Within PBEsol, perovskite Ti3AlC is found to have a density of states within about 0.4 eV of the Fermi level of 0.665 states/eV per atom.
Within HSE06, a germanium-on-silicon substitution in cubic Sc3SiC (Pm-3m, no. 221) (1-in-8 replacement) is found to have a density of states within about 0.4 eV of the Fermi level of 0.369 states/eV per atom.
tetragonal WPt12Cu3 (P4/mmm, no. 123) was studied in PBEsol, where its density of states within about 0.4 eV of the Fermi level equals 0.848 states/eV per atom, its shear modulus (Hill average) equals 91.98 GPa, its Young's modulus (Hill average) equals 247.7 GPa, its elastic constant C11 equals 358.3 GPa, its elastic constant C12 equals 219.6 GPa and its elastic constant C13 equals 229.4 GPa.
Within r2SCAN, triclinic Hf4NbW3C6 (P1, no. 1) is found to have a density of states within about 0.4 eV of the Fermi level of 0.352 states/eV per atom and an energy of mixing from Hf2W2C3 and Hf2Nb2C3 in the C2/m structure of -0.477 meV/atom.
Within r2SCAN+rVV10, rhombohedral Pt2NiAl3 (R3m, no. 160) is found to have a density of states within about 0.4 eV of the Fermi level of 0.468 states/eV per atom.
Within r2SCAN+rVV10, a hafnium-on-chromium substitution in cubic TiCr2 (Fd-3m, no. 227) (1-in-16 replacement) is found to have a density of states within about 0.4 eV of the Fermi level of 0.717 states/eV per atom.
A neutral magnesium-site vacancy (next to 4 Ag, 8 Mg and 2 Zn) in orthorhombic Mg5Ag2Zn (Pbam, no. 55) (supercell of 32 atoms) was studied in HISS, where its density of states within about 0.4 eV of the Fermi level equals 0.250 states/eV per atom.
A neutral oxygen-site vacancy (next to 2 Ga and 2 V) in orthorhombic VGa2O4 (Imma, no. 74) (supercell of 28 atoms) was studied in AM05, where its density of states within about 0.4 eV of the Fermi level equals 0.288 states/eV per atom, its net spin moment of the cell equals 0.001 μB and its largest spin moment on one atom equals 2.219 μB.
Within GAM, L12 Fe3Ga (Pm-3m) is found to have a density of states within about 0.4 eV of the Fermi level of 0.608 states/eV per atom, a spin polarisation near the Fermi level of -54.25 % and a largest spin moment on one atom of 2.481 μB. In the lab, Fe3Ga (Fm-3m) shows an ordered moment of 2.18 μB (for Fe, 298 K, site D).
Within HSE06, Pd20Te7 (R-3) is found to have a density of states within about 0.4 eV of the Fermi level of 0.329 states/eV per atom.
Within r2SCAN+SOC, a neutral palladium antisite on the gold site in tetragonal Pd5Au2Cu (I4/mmm, no. 139) (supercell of 32 atoms) is found to have a density of states within about 0.4 eV of the Fermi level of 1.047 states/eV per atom.
monoclinic PdCu4 (C2/m, no. 12) was studied in PBEsol, where its density of states within about 0.4 eV of the Fermi level equals 0.327 states/eV per atom.